Computed values

[PBEsol] ThOsH6 (space group No. 166), +3% biaxial strain in the (10-10) plane, other dimensions held (remark: without LO-TO splitting): highest zone-center phonon = 2021 cm-1